crystal	symmetry	system	functional	remark	result
triclinic Zr48TiSi15	P1	-	r²SCAN	-	shear modulus μ 56 GPa; Young's modulus (Y) 145 GPa
tetragonal Zr2MoIn	P4/mmm	(110) face	r²SCAN	on (110), with the saddle 0.54 eV below the gas	r2SCAN NH3(g) dissociative chemisorption barrier 0.00 eV